Computed values

- La10In3Te3 [P-62m]: r²SCAN indium electric field gradient (V$_{zz}$) 4.52 ×10²¹ V/m², electric field gradient asymmetry η at the indium nucleus 0.72, In NQCC (absolute value) 84.3 MHz, highest pure quadrupole resonance frequency of indium 13.4 MHz, tellurium electric field gradient (V$_{zz}$) 3.73 ×10²¹ V/m², electric field gradient asymmetry η at the tellurium nucleus 0.59
- monoclinic C$_{12}$H$_{10}$Br$_{2}$FeN$_{2}$O$_{6}$ [P2$_{1}$/c]: r²SCAN+rVV10 B/G ratio 2.11, longitudinal sound velocity 4.25 km s⁻¹, v$_{t}$ 2.29 km s⁻¹, average speed of sound 2.55 km s⁻¹, Debye temperature 347 K, minimum lattice thermal conductivity 1.0 W/m·K
- C6H14O9 [C2/c]: r²SCAN+rVV10 bulk modulus 20 GPa
- ZrCu4Zn5 [P4/mmm]: r²SCAN spectral reflectance R(λ) at 450 nm 44 %, spectral reflectance R(λ) at 550 nm 54 %, spectral reflectance R(λ) at 633 nm 76 %, spectral reflectance R(λ) at 650 nm 79 %